DFT results

crystal, space group, functional, remark, energy of formation [eV per atom]
WReTe4, #160, TM, doubtful: it includes the strain energy of another functional's geometry, 0.0